Formula	Space group	Method	Remark	Result
La4Ga2Pb3Ge3	C2	WC	-	N(E) within ~0.4 eV of E$_{F}$ 0.496 states/eV per atom
monoclinic Fe$_{2}$O$_{7}$Sb$_{2}$	C2/m, monoclinic	rev-vdW-DF2	not the ground state	N(E) within ~0.4 eV of E$_{F}$ 0.496 states/eV per atom; spin polarization near the Fermi level -89.17 %; maximum atom-resolved spin moment 3.693 Bohr magnetons
Y3Cu2PdIn3	P-62m	optB88-vdW	-	N(E) within ~0.4 eV of E$_{F}$ 0.613 states/eV per atom; largest normal-mode wavenumber at the simulation cell's Brillouin-zone center 173.1 cm-1
tetragonal Nb$_{2}$Ru$_{3}$Y	P4/mmm, tetragonal	WC	-	N(E) within ~0.4 eV of E$_{F}$ 0.838 states/eV per atom
trigonal Hg$_{3}$Mn$_{3}$Se$_{4}$Te$_{2}$	P3m1, trigonal	DFT (LDA)	not the ground state	N(E) within ~0.4 eV of E$_{F}$ 0.444 states/eV per atom; spin polarization near the Fermi level -65.32 %; maximum atom-resolved spin moment 4.277 Bohr magnetons
orthorhombic AsGe$_{2}$PRu$_{4}$Y$_{2}$	Amm2, orthorhombic	DFT (r2SCAN)	-	N(E) within ~0.4 eV of E$_{F}$ 0.367 states/eV per atom; largest normal-mode wavenumber at the simulation cell's Brillouin-zone center 378.9 cm-1; E$_{mix}$ (ref. YRu$_{2}$GeP and YRu$_{2}$GeAs, both I4mm) 1.560 meV per atom
rhombohedral Lu$_{6}$NbO$_{12}$	R$\bar{3}$, rhombohedral	HISS	-	N(E) within ~0.4 eV of E$_{F}$ 0.383 states/eV per atom
monoclinic CoPdZn$_{10}$	C2/m, monoclinic	rMS-RPBEl	-	N(E) within ~0.4 eV of E$_{F}$ 0.325 states/eV per atom